Task: estimate the LAK on r2SCAN geometries result for a Ga atom (bonded to 5 O; 3.54 Å from the defect) at interstitial H (charge -1; as a hydroxyl; nearest metals In at 2.8 Å, In at 2.8 Å, In at 2.9 Å, In at 3.0 Å and In at 3.1 Å) in amorphous In-Ga-Zn oxide (In:Ga:Zn = 2:1:1) (remark: such values missed their lab check; a learned potential made the glass; it may ionize in a larger cell; metals trap two of the electrons, and in HSE06 such forms are almost never as stable as charge +1; includes a lasting rearrangement of the glass).
Answer: C_Q(⁷¹Ga) -11.6 MHz

Q: What does HSE06 on r2SCAN geometries give for a Ga atom (bonded to 5 O; 3.02 Å from the defect) at interstitial H (charge -1; as H on metal; nearest metals In at 1.8 Å, In at 1.9 Å, Ga at 2.8 Å, Ga at 3.0 Å and Ga at 3.7 Å) in a-In-Ga-O (cation ratio In:Ga = 3:1) (remark: such values missed their lab check; a learned potential made the glass; usually not the lowest form at this charge)?
A: The C_Q(⁷¹Ga) is 11.3 MHz.

Q: What does LAK on r2SCAN geometries give for a Ga atom (bonded to 4 O; to 5 O without the defect; 2.14 Å from the defect) at an O vacancy (charge 0; the missing O was bonded to 1 In and 2 Ga; nearest metals Ga at 1.7 Å, In at 2.0 Å, Ga at 2.1 Å, Ga at 3.0 Å and Zn at 3.3 Å) in amorphous InGaZnO4 (cooled at 270 K/ps) (remark: such values missed their lab check; a learned potential made the glass)?
A: The C_Q(⁷¹Ga) is 37.2 MHz.

Task: estimate the r2SCAN result for a Ga atom (bonded to 4 O at 1.85 to 1.89 Å) in amorphous In-Ga-Zn-O (In:Ga:Zn = 1:4:1) (quenched, defect-free, sample ID 2) (remark: such values missed their lab check; a learned potential made the glass).
Answer: C_Q(⁷¹Ga) -7.9 MHz and asymmetry parameter η of the electric field gradient tensor 0.85

Q: What does r2SCAN with semicore states give for a Ga atom (bonded to 4 O at 1.80 to 1.90 Å) in a-Ga-Zn-O (cation ratio Ga:Zn = 2:1) (quenched, defect-free, sample ID 2) (remark: such values missed their lab check; a learned potential made the glass)?
A: The C_Q(⁷¹Ga) is -17.5 MHz.

Q: What does HSE06 on r2SCAN geometries give for a Ga atom (bonded to 5 O; 3.23 Å from the defect) at an O vacancy holding one H (charge -1; as H on metal; the missing O was bonded to 2 In and 2 Zn; nearest metals Ga at 1.6 Å, In at 1.6 Å, Zn at 2.1 Å, Ga at 3.2 Å and Zn at 3.4 Å) in amorphous In-Ga-Zn-O (In:Ga:Zn = 3:1:1) (remark: such values missed their lab check; a learned potential made the glass; it may ionize in a larger cell; metals trap two of the electrons, and in HSE06 such forms are almost never as stable as charge +1)?
A: The C_Q(⁷¹Ga) is -16.3 MHz.

Q: What does LAK on r2SCAN geometries give for a Ga atom (bonded to 4 O; 3.86 Å from the defect) at interstitial H (charge -1; as a hydroxyl; nearest metals Ga at 2.4 Å, In at 2.5 Å, Ga at 3.0 Å, In at 3.3 Å and Ga at 3.3 Å) in amorphous In-Ga-Zn-O (In:Ga:Zn = 1:2:1) (remark: such values missed their lab check; a learned potential made the glass; metals trap two of the electrons, and in HSE06 such forms are almost never as stable as charge +1; includes a lasting rearrangement of the glass)?
A: The C_Q(⁷¹Ga) is 18.9 MHz.

Task: estimate the HSE06 on r2SCAN geometries result for a Ga atom (bonded to 5 O at 1.90 to 1.98 Å) in amorphous In-Ga oxide (In:Ga = 1:5) (defect-free, quenched sample 1) (remark: such values missed their lab check; a learned potential made the glass).
Answer: C_Q(⁷¹Ga) 13.9 MHz

Task: estimate the r2SCAN result for a Ga atom (bonded to 4 O; 3.55 Å from the defect) at an O vacancy holding one H (charge -1; as H on metal; the missing O was bonded to 1 In, 1 Ga and 2 Zn; nearest metals Ga at 1.9 Å, Zn at 2.0 Å, Zn at 2.3 Å, In at 2.9 Å and Zn at 3.5 Å) in amorphous In-Ga-Zn-O (In:Ga:Zn = 1:3:6) (remark: such values missed their lab check; a learned potential made the glass; it may ionize in a larger cell; metals trap two of the electrons, and in HSE06 such forms are almost never as stable as charge +1).
Answer: C_Q(⁷¹Ga) 23.8 MHz and asymmetry parameter η of the electric field gradient tensor 0.75

Task: estimate the LAK on r2SCAN geometries result for a Ga atom (bonded to 4 O; 3.00 Å from the defect) at interstitial H (charge +1; as a hydroxyl; nearest metals Zn at 2.4 Å, In at 2.4 Å, Zn at 2.5 Å, Zn at 2.7 Å and Zn at 2.7 Å) in amorphous In-Ga-Zn oxide (In:Ga:Zn = 1:3:2) (remark: such values missed their lab check; a learned potential made the glass; the sign means little, as η is near 1).
Answer: C_Q(⁷¹Ga) 12.0 MHz

Q: What does LAK on r2SCAN geometries give for a Ga atom (bonded to 4 O; 3.22 Å from the defect) at interstitial H (charge -1; as a hydroxyl; nearest metals Ga at 2.4 Å, Ga at 2.6 Å, Zn at 2.6 Å, In at 2.7 Å and In at 2.8 Å) in amorphous In-Ga-Zn-O (In:Ga:Zn = 5:1:3) (remark: such values missed their lab check; a learned potential made the glass; it may ionize in a larger cell; metals trap two of the electrons, and in HSE06 such forms are almost never as stable as charge +1; includes a lasting rearrangement of the glass; the sign means little, as η is near 1)?
A: The C_Q(⁷¹Ga) is -13.7 MHz.

Task: estimate the LAK on r2SCAN geometries result for a Ga atom (neighbours O at 1.87, 1.90, 1.94 and 1.99 Å; H at 1.69 Å; nearest metal In at 3.10 Å; 1.69 Å from the defect) at interstitial H (charge -1; as H on metal; nearest metals Ga at 1.7 Å, In at 2.0 Å, In at 2.7 Å, Ga at 3.0 Å and In at 3.6 Å) in a-In-Ga-O (cation ratio In:Ga = 1:1) (remark: such values missed their lab check; a learned potential made the glass; usually not the lowest form at this charge).
Answer: C_Q(⁷¹Ga) 10.2 MHz and asymmetry parameter η of the electric field gradient tensor 0.40